Computed values

With MACE-MPA-0+D3(BJ) (machine-learned potential), we obtain for a CuP$_{2}$(0 0 1) slab (P2$_{1}$/c, monoclinic) (13.9 Å thick layer) a surface energy per unit area of 1.39 J m-2.